GGA-PBE gives a (100) slab of AlSc5N6 (space group C2/m) (19.9 Å slab) (remark: doubtful: it includes the strain energy of another functional's geometry) a γ_surf of 1.0 J/m^2.